DFT results

With r2SCAN, we obtain for ScFeRh4Al2 (space group P4/mmm) a volume scaling exponent of the magnetic moment of 0.43 and a bulk modulus of elasticity of 196 GPa.